First-principles data

Compound, Space group, System, Functional, Result
MoSeS, C2/m, -, r2SCAN+rVV10, hole effective mass m_h* harmonically averaged over directions 0.829 m_0
alpha-Ti, P63/mmc, -1% biaxial strain in the (0001) plane, GGA-PBE, lowest zone-center optical phonon frequency (negative if imaginary) 128.5 cm^-1
BiAlO3, R3m, +1.2% biaxial strain in the (0001) plane, revTPSS, computed E_g (direct) 2.825 eV
SnSe, -, sheet, MACE-MPA-0 (machine-learned potential), lowest zone-center optical phonon frequency (negative if imaginary) 42.91 cm^-1